HSE06 run on O vacancy near the interface of HfO2/SiO2 on Si(001) (model 2), 4.6 Å into the amorphous HfO2 from interface 3, the second interface of SiO2 with HfO2, at a site bonded to 3 Hf, Fermi level at the VBM of Si, against O2 molecules (remark: one site in one model; not converged with the cell's size; not checked against measurements) finished: formation energy for a defect charge of +1 = 5.43 eV
rev-vdW-DF2//r²SCAN+rVV10 run on Ge(111) covered by 1 ML F (one per top Ge atom), etch step (*Ge)3GeF + H2O(g) → (*Ge)2GeF(OH) + *GeH (H2O breaking the Ge-Ge back bond), periodic surface cell, 1.25 nm² in area (remark: r2SCAN+rVV10 missed its lab check on barriers) finished: Ea from the adsorbed state = 1.84 eV, ΔETS (relative to the separated reactants) = 1.38 eV, Eb,rev = 0.80 eV
TASK run on interstitial Si near the interface of SiO2 on Si(001) (model 3), depth 4.2 Å in amorphous SiO2 measured from interface 1, bonds to 4 O in the +2 charge state and to 3 O and 1 Si in the 0 state (remark: one site in one model; shallow levels aren't counted; the defect moves or rebonds away from this site) finished: charge state of lowest formation energy over the whole Si band gap = 0.00 e
r²SCAN+rVV10 run on EtOH adsorbed on AlN(10-10), with one OH on each top Al and one H on each top N, associative (non-dissociative) adsorption at 1.08 nm⁻² (remark: the surface is metastable, as it has a lower form) finished: E_def,surf = 0.28 eV, deformation energy of the adsorbate = 0.05 eV, interaction term of the adsorption energy, with adsorbate and surface in their deformed geometries = -1.07 eV, adsorption energy contribution from nonlocal vdW correlation = -0.23 eV
RPBE run on Mn diffusion along the (11-24)[1-100] symmetric tilt grain boundary in hcp Ru (remark: the same calculation in r2SCAN missed its lab check) finished: solute segregation energy from the preferred site in bulk ruthenium (negative for binding) = -0.20 eV
HSE06 on r²SCAN geometries run on amorphous gallium zinc oxide with an atomic Ga:Zn ratio of 2:1, O atom (bonded to 3 Ga at 1.82 to 2.03 Å), pristine, quenched model 3 (remark: such values missed their lab check; a learned potential made the glass; the sign means little, as η is near 1) finished: C_Q (e²qQ/h) of ¹⁷O = 3.91 MHz
r²SCAN run on Cu GB diffusion in fcc Ir (along the Σ3(112)[1-10] STGB) (remark: this method missed its lab check) finished: energy of substitutional Cu relative to the lowest-energy Cu configuration there = 0.00 eV, excess energy of the Cu_Ir–V_Ir defect complex over the most favorable Cu state there = 1.48 eV, ΔE of the Cu interstitial or interstitialcy vs. the most stable Cu configuration there = 2.41 eV
HSE06 (partly with r²SCAN force constants) + T-matrix and Boltzmann transport run on zinc-blende GeSi (F-43m), Rh on Si's site, ordered model, neutral, 1 unpaired electron, 1e20 defects/cm³ (remark: the same calculation in r2SCAN missed its lab check; leaves out scattering by the defect's spin or reorientation; rough, as its electronic state depends on the k-points; the real, disordered material conducts heat much less well) finished: κph at 300 K for a 20 nm phonon-boundary scattering length = 7.37 W/(m·K), κph at 300 K for a 100 nm phonon-boundary scattering length = 13.6 W/(m·K), κph at 300 K for a 1000 nm phonon-boundary scattering length = 18.8 W/(m·K)